- rutile TiO2 with 1 Si for Ti in 8 formula units, (001) film at +2% biaxial strain, space group C2, the ideal rutile cell's axes a ≤ b, single domain at 0 K and fixed strain: DFT (LDA) (remark: the same calculation in r2SCAN+rVV10 missed its lab check; functionals disagree on how polar it is; the cell is polar, so this may be a frozen ferroelectric's response; undoped rutile TiO2 comes out much too soft) isotropic average of the static dielectric tensor 130, static dielectric constant perpendicular to the film 145, static relative permittivity along the a axis 122, b-axis static k value 122, static dielectric constant along c 145
- monoclinic (P21/c) ZrO2 with In on 6.25% of the cation sites and compensating vacancies on 1.56% of the O sites, stress-free, one quasi-random Zr30In2O63 cell: hybrid DFT (HSE06) one third of the trace of the static dielectric tensor at fixed strain 19.0, minimum principal static dielectric constant (clamped, constant strain) 16.0, intermediate principal clamped static permittivity ε^S 19.8, highest principal static relative permittivity at constant strain 21.2
- polar Pca2₁ phase of HfO2 with 12.5 cat.% Ce, 0 GPa, Hf28Ce4O64 quasirandom supercell, single configuration: DFT (PBEsol) one third of the trace of the static dielectric tensor at fixed strain 25.0, κ along the long axis a (static, fixed strain) 22.1, ε_22(0), electronic plus ionic, at fixed strain 26.9, static k value along the polar c axis at fixed strain 26.1
- monoclinic (P21/c) Hf0.5Zr0.5O2 with La on 6.25% and Ga on 6.25% of cation sites and compensating vacancies on 3.12% of O sites, 0 GPa, Hf14Zr14La2Ga2O62 quasirandom supercell, single configuration: DFT (r2SCAN) one third of the trace of the static dielectric tensor at fixed strain 21.5, minimum principal static dielectric constant (clamped, constant strain) 17.9, intermediate principal clamped static permittivity ε^S 22.1, highest principal static relative permittivity at constant strain 24.4
- periodic (110) heterostructure of alternating B1-phase MgO and BeO layers, 4 and 2 cation planes in turn, stress-free, space group P21, pseudocubic axes a ≤ b, single domain at 0 K and fixed strain: r2SCAN+rVV10 with PBEsol's Born charges and ε∞ (remark: not checked against measurements; r2SCAN+rVV10 misses the rise in permittivity seen in real (Be,Mg)O films) isotropic average of the static dielectric tensor 9.50, total (electronic + ionic) out-of-plane dielectric constant 7.90, static relative permittivity along the a axis 9.90, b-axis static k value 7.50, static dielectric constant along c 11.1
- tetragonal (P42/nmc) ZrO2, clamped to the polar phase's (001) plane at +2% biaxial strain, in its own lowest orientation: DFT (LDA) (remark: the same calculation in r2SCAN+rVV10 missed its lab check; the tetragonal cell is distorted, and is tetragonal only on average) one third of the trace of the static dielectric tensor at fixed strain 18.2, static κ normal to the film at fixed strain, in-plane fourfold axis 19.7, minimum principal static dielectric constant (clamped, constant strain) 14.8, intermediate principal clamped static permittivity ε^S 19.5, highest principal static relative permittivity at constant strain 20.2
- polar Pca2₁ phase of HfO2 with 12.5 cat.% Ti, (111) film, in-plane biaxial strain +2%, a single quasi-random Hf28Ti4O64 configuration: r2SCAN+rVV10 (remark: not checked against measurements) one third of the trace of the static dielectric tensor at fixed strain 32.0, out-of-plane static dielectric constant at fixed strain 31.0, mean high-frequency relative permittivity 4.94, κ along the long axis a (static, fixed strain) 23.2, ε_22(0), electronic plus ionic, at fixed strain 33.8, static k value along the polar c axis at fixed strain 39.1
- tetragonal (P42/nmc) ZrO2 with Si on 3.12% of the cation sites and uncompensated vacancies on 3.12% of the O sites, stress-free, one quasi-random Zr31SiO62 cell: DFT (r2SCAN) (remark: the same calculation in r2SCAN+rVV10 missed its lab check) one third of the trace of the static dielectric tensor at fixed strain 45.2, minimum principal static dielectric constant (clamped, constant strain) 20.5, intermediate principal clamped static permittivity ε^S 57.0, highest principal static relative permittivity at constant strain 58.1
- monoclinic (P21/c) ZrO2 with Sm on 12.5% of the cation sites and compensating vacancies on 3.12% of the O sites, stress-free, one quasi-random Zr28Sm4O62 cell: DFT (LDA) one third of the trace of the static dielectric tensor at fixed strain 19.4, minimum principal static dielectric constant (clamped, constant strain) 16.6, intermediate principal clamped static permittivity ε^S 19.9, highest principal static relative permittivity at constant strain 21.6
- Hf0.5Zr0.5O2:Ga (12.5 cat%) in the monoclinic P21/c phase with compensating V_O on 3.12% of sites, polar-phase (001) in-plane lattice, ε_∥ = 0%, this phase in its lowest-energy epitaxial orientation, single quasirandom Hf14Zr14Ga4O62 supercell: DFT (PBEsol) (remark: not checked against measurements) one third of the trace of the static dielectric tensor at fixed strain 18.9, clamped static out-of-plane κ for the long axis along the film normal and the 2-fold axis in the film plane 16.5, mean high-frequency relative permittivity 5.01, minimum principal static dielectric constant (clamped, constant strain) 16.4, intermediate principal clamped static permittivity ε^S 20.0, highest principal static relative permittivity at constant strain 20.4
- anatase polymorph of TiO2 with 1 O-site vacancy and substitution of 2 Ti by Al per 8 formula units, one special quasirandom structure, unstressed, P-1, a ≤ b in the ideal anatase setting, single-domain constant-strain response at 0 K: r2SCAN+rVV10 with PBEsol's Born charges and ε∞ (remark: this method missed its lab check; the anatase cell is partly reconstructed) isotropic average of the static dielectric tensor 18.4, static relative permittivity along the a axis 15.7, b-axis static k value 21.1, static dielectric constant along c 18.2
- monoclinic (P21/c) ZrO2 with In on 6.25% of the cation sites and compensating vacancies on 1.56% of the O sites, clamped to the polar phase's (111) plane at +2% biaxial strain, in its own lowest orientation, one quasi-random Zr30In2O63 cell: DFT (LDA) (remark: not checked against measurements) one third of the trace of the static dielectric tensor at fixed strain 20.5, clamped static out-of-plane κ for a long axis about 55° and a 2-fold axis about 55° to the film normal, the normal lying in the obtuse angle 20.9, mean high-frequency relative permittivity 5.41, minimum principal static dielectric constant (clamped, constant strain) 17.8, intermediate principal clamped static permittivity ε^S 21.3, highest principal static relative permittivity at constant strain 22.4
- perovskite-phase CaTiO3, (110) film at +2% biaxial strain, space group Pna21, pseudocubic axes a ≤ b, single domain at 0 K and fixed strain: DFT (PBEsol) (remark: the same calculation in r2SCAN+rVV10 missed its lab check; the cell is polar, so this may be a frozen ferroelectric's response; r2SCAN+rVV10 overestimates undoped CaTiO3's permittivity) isotropic average of the static dielectric tensor 172, static dielectric constant perpendicular to the film 226, static relative permittivity along the a axis 225, b-axis static k value 225, static dielectric constant along c 66.8
- rock-salt MgO, (111) film clamped to the lattice of VN, space group R-3m, pseudocubic axes a ≤ b ≤ c, single domain at 0 K and fixed strain: DFT (PBEsol) (remark: not checked against measurements; r2SCAN+rVV10 misses the rise in permittivity seen in real (Be,Mg)O films) isotropic average of the static dielectric tensor 8.74, static dielectric constant perpendicular to the film 8.79, static relative permittivity along the a axis 8.74, b-axis static k value 8.74, static dielectric constant along c 8.74
- P42/nmc tetragonal Hf0.5Zr0.5O2 containing 9.38% aluminum and 9.38% phosphorus on the metal sites, 0 GPa, Hf13Zr13Al3P3O64 quasirandom supercell, single configuration: DFT (PBEsol) (remark: the same calculation in r2SCAN+rVV10 missed its lab check; the tetragonal cell is distorted, and is tetragonal only on average) one third of the trace of the static dielectric tensor at fixed strain 26.2, minimum principal static dielectric constant (clamped, constant strain) 20.3, intermediate principal clamped static permittivity ε^S 27.2, highest principal static relative permittivity at constant strain 31.2
- P42/nmc tetragonal HfO2, Al on 12.5% of cation sites, compensating O vacancies on 3.12% of O sites, polar-phase (001) in-plane lattice, ε_∥ = 0%, this phase in its lowest-energy epitaxial orientation, single quasirandom Hf28Al4O62 supercell: r2SCAN+rVV10 (remark: this method missed its lab check; the tetragonal cell is distorted, and is tetragonal only on average; functionals disagree widely) one third of the trace of the static dielectric tensor at fixed strain 24.6, static κ normal to the film at fixed strain, in-plane fourfold axis 25.3, minimum principal static dielectric constant (clamped, constant strain) 18.1, intermediate principal clamped static permittivity ε^S 24.5, highest principal static relative permittivity at constant strain 31.3